First-principles data

rhombohedral K6PtF12 [R-3]; DFT-r2SCAN; saturation magnetic polarisation Js 0.065 T; DOS spin polarization at EF -100 %
orthorhombic YbRhIn [Pnma]; DFT-r2SCAN; ρλ product along the least favorable axis 19.6 ×10⁻¹⁶ Ω m²
tetragonal LaAgNb2O7 [I-4m2]; DFT-r2SCAN; formation enthalpy -2.8 eV/atom
Ti2Au6Al [P42/mnm]; DFT-r2SCAN; imaginary dielectric function ε2 (interband only) at 0.5 eV 68; imaginary dielectric function ε2 (interband only) at 0.75 eV 49; imaginary dielectric function ε2 (interband only) at 1 eV 34; imaginary dielectric function ε2 (interband only) at 1.25 eV 24; imaginary dielectric function ε2 (interband only) at 1.5 eV 21; imaginary dielectric function ε2 (interband only) at 2 eV 14
Fr2SiTe4 [C2/m]; r2SCAN+rVV10; hull distance 0.0 meV atom⁻¹; D_calc 5.26 g/cm³; formation energy E_f calculated with spin–orbit coupling (SOC) -0.717 eV/atom
Mg14MnCrO16 [Pmmm]; r2SCAN+U; formation enthalpy -2.9 eV/atom
Y3Sc2Ru2 [C2/m]; DFT-r2SCAN; compression modulus 62 GPa
YbCu [Pnma]; DFT-r2SCAN; L* 85; redness (a*) 0.00; CIELAB yellow-blue coordinate b* 5; CIELAB chroma 5
orthorhombic YbIn2S4 [Cccm]; DFT-r2SCAN; calculated min. direct gap 0.06 eV; calculated band gap with SOC 0.00 eV
Rh2VSi [Cmcm]; DFT-r2SCAN; shortest Rh–Si distance 2.44 Å; shortest Rh–V distance 2.63 Å
Y2Rh3Al [R-3m]; DFT-r2SCAN; Drude plasma energy ħΩ_p 4.00 eV; r.m.s. Fermi speed 5.11 ×10⁵ m/s; product of resistivity and mean free path 16.6 ×10⁻¹⁶ Ω m²; lowest Drude plasma frequency 3.33 eV; max. plasma freq. 5.08 eV; resistivity × MFP along the best axis 11.3 ×10⁻¹⁶ Ω m²
TlInS [P21/m]; r2SCAN+rVV10; Bader volume averaged over Tl sites 31.9 Å^3; Bader volume averaged over In sites 24.0 Å^3; Bader volume averaged over S sites 27.3 Å^3
cubic Li2AgSn [F-43m]; DFT-r2SCAN; C11 65.0 GPa; C12 45.7 GPa; C44 48.4 GPa
orthorhombic LuMn2 [Cmcm]; DFT-r2SCAN; formation enthalpy -0.1 eV/atom
cubic Ta6NiAu [Pm-3]; DFT-r2SCAN; imaginary dielectric function ε2 (interband only) at 3 eV 15; imaginary dielectric function ε2 (interband only) at 5 eV 8.9
trigonal Ga2HfBr6 [P-31m]; r2SCAN+rVV10; valence-band hole effective mass within the ab plane 0.42 m_e; mh* along c 2.0 m_e